[r2SCAN meta-GGA] Ge₃N₄ (No. 220): Poisson's ratio (Voigt–Reuss–Hill average) = 0.270, empirically estimated Vickers hardness = 16.91 GPa, polycrystalline longitudinal sound velocity = 7.851 km s⁻¹, S-wave velocity of the polycrystalline material = 4.405 km s⁻¹, Debye temperature ΘD from the average sound velocity = 651.2 K; vs experimental value: Ge3N4 (γ, spinel, Fd-3m): Vickers hardness = 28 GPa